First-principles data

Calculations on Ta substituting for Li in ilmenite-type LiNbO3 [R-3] (1 in 8) with SevenNet-0 (machine-learned potential) yield a substitution energy of 1.10 eV.

With DFT (PBEsol), we obtain for a (100) thin film of SrRhZn (roughly 9 angstroms thick, using the ordered phase's crystallographic axes) a lattice constant a of 4.495 Å, a lattice constant b of 6.787 Å, a mean distance to the nearest neighbour of 2.624 Å and a height between the outermost atoms of 7.028 Å.

Calculations on a (100) thin film of Na2Tl3Br5 (thickness ≈ 13 Å, indices referred to the ordered cell, In substituted for the outermost Tl) with DFT-LDA yield an ionization potential of 6.04 eV.

With HSE03, we obtain for substitutional lanthanum on the yttrium site in YMnCrSi2 [No. 119] (site fraction 1/5) a density of states within about 0.4 eV of the Fermi level of 0.295 states/eV per atom, a spin polarisation near the Fermi level of 19.45 %, a net spin moment of the cell of 1.155 μB and a largest spin moment on one atom of 4.042 μB.